{"formula": "Cs2VS3", "sg": "Cmcm", "xc": "HSE06 hybrid DFT", "computed band gap [eV]": 1.9}
{"formula": "Sr₅In₂", "sg": "#72", "xc": "r2SCAN meta-GGA", "ωp [eV]": 0.66, "square root of the mean-square Fermi velocity [×10⁵ m/s]": 1.95, "bulk resistivity × electron mean free path [×10⁻¹⁶ Ω m²]": 257, "minimum unscreened plasma frequency [eV]": 0.42, "largest principal value of ωp [eV]": 0.82, "ρλ along the most favorable axis [×10⁻¹⁶ Ω m²]": 172}
{"formula": "Ti₅Ni₄Ru", "sg": "#123", "xc": "r2SCAN meta-GGA", "avg. Im ε_inter for λ from 800 to 2500 nm": 27}
{"formula": "Na₂Pb₃UTe₆", "sg": "#12", "xc": "HSE06 hybrid DFT", "computed band gap [eV]": 1.4}